DFT results

r2SCAN predicts that Pt substituting for Si in alpha-quartz silicon(IV) oxide (μ_tot(q = -3) = 1 μB, μ_tot(q = -4) = 0 μB) (remark: one charge is never the lowest (negative U); an unsure charge correction; this method missed its lab check) has an E(4-/3-) - E_VBM of 6.33 eV and an E_CBM - E(4-/3-) of 0.28 eV.

HSE06 predicts that I_Se in free-standing monolayer 2H-MoSe2 (remark: a charge is only barely stable; such values missed their lab check) has an E(-/0) - E_VBM of 1.89 eV, an E_CBM - E(-/0) of 0.09 eV and an ε(0/-1) − E_vac of -3.83 eV.